r²SCAN run on NbTaRb2O6 (No. 123), in the unit cell of K2TaNbO6 finished: calculated band gap E_g = 1.99 eV
GGA-PBE run on AlCo3 (P-6m2), on the lattice of FeCo3 finished: magnetic moment = 1.03 μB/atom
DFT-LDA run on Ti5CN4 (No. 71) finished: calculated band gap E_g = 0.00 eV
r²SCAN+rVV10 run on HfSiO4 (Cmmm), -0.75% uniaxial strain along [001] finished: calculated band gap E_g = 2.36 eV; vs experiment: unstrained HfSiO4 (amorphous): band gap 6.0 eV
GGA-PBEsol run on Zr3CN2 (No. 164), +2.25% [1-100] uniaxial strain finished: near-Fermi-level density of states (DOS, window half-width ≈ 0.2 eV) = 0.296 states/eV per atom, energy difference ΔE with respect to the unstrained lattice = 7.265 meV/atom, axial stress under uniaxial loading (tensile positive) = 8.698 GPa
GGA-PBEsol run on AlGaAu6F12 (No. 166), at 20 GPa finished: volume per atom = 11.9 A^3/atom
PW91 run on C3Si5 (No. 15) finished: CBM effective mass = 0.29 m_e
r²SCAN run on In5P4As (No. 8) finished: CBM effective mass = 0.06 m_e
vdW-DF-cx run on Cu2H (No. 12) (remark: doubtful: it includes the strain energy of another functional's geometry) finished: enthalpy of formation = 0.09 eV per atom
r²SCAN+D3(BJ) run on AlGa2N3 (No. 156), [11-20] axis strained by +3%, remaining dimensions unchanged finished: CBM effective mass = 0.20 m_e
PET-OMat-S (machine-learned potential) run on InTlAsBr (No. 69) finished: enthalpy of formation = -0.35 eV per atom
GGA-PBE run on tau-manganese aluminum finished: calculated density = 5.130 g/cc, nearest-neighbor distance averaged over all atoms = 2.621 Å, cell parameter a = 2.742 Å, cell length c = 3.526 Å, average distance from the Al site to its 12 nearest neighbors = 2.661 Å; vs experiment: a = 2.77, c = 3.54 Å (τ, tetragonally distorted CsCl type); MnAl (τ (L1_0), P4/mmm): density 5.2 g/cm³
PET-OMat-S (machine-learned potential) run on Pb4Ta3Zr3 (No. 38) (remark: without LO-TO splitting) finished: ω_max(Γ) = 198 cm^-1
GGA-PBE run on tetragonal BaTiO3 (P4mm), +0.5% uniaxial strain along [001] finished: energy difference ΔE with respect to the unstrained lattice = 0.020 meV/atom, axial stress under uniaxial loading (tensile positive) = 0.278 GPa
r²SCAN run on YGeSbTe4 (No. 119) finished: volume per atom = 32.5 A^3/atom
PET-OMat-S (machine-learned potential) run on NbTi2N3 (No. 164), -0.5% (0001) biaxial strain finished: volume per atom = 10.0 A^3/atom
DFT-LDA run on WSeTe, sheet, strained +2.4% along both in-plane axes (remark: doubtful) finished: electron affinity χ = 4.37 eV
GGA-PBEsol run on wurtzite InSb (P63mc), +1.5% uniaxial strain along [1-100] (remark: doubtful: differences from other cells or methods may come from unequal k-meshes, smearings or other settings) finished: lowest zone-center optical phonon frequency (negative if imaginary) = 27.64 cm^-1
rigid-ion Morse (force field) run on TiMgGeO5 (No. 38), +4.5% (100) biaxial strain finished: volume per atom = 11.9 A^3/atom
r²SCAN run on Al3B5As8 (No. 8), -2% (010) biaxial strain finished: cell parameter a = 12.46 Å, b lattice parameter = 3.615 Å, cell length c = 11.98 Å, calculated density = 4.522 g/cc, nearest-neighbor distance averaged over all atoms = 2.044 Å, shortest Al–X distance (X in the first shell) = 2.130 Å
DFT-LDA run on B4 magnesium selenide finished: volume per atom = 25.9 A^3/atom
GGA-PBEsol run on TiSiO4 (F-43m) finished: lowest zone-center optical phonon frequency (negative if imaginary) = 18.78 cm^-1, average ε_∞ = 2.597
MACE-MPA-0 (machine-learned potential) run on Cu2SiO4 (No. 141) (remark: doubtful: it relaxed to a cell whose proportions differ from the given one's by over 8%) finished: bulk elastic modulus = 88 GPa
r²SCAN run on Hf2TiSe3Te3, sheet, +1.5% biaxial strain in its plane finished: work function = 5.07 eV